DFT results

- ScInN2 [R-3m], +3% uniaxial strain along [1-100]: HSE06+D3(BJ) calculated smallest direct gap 3.182 eV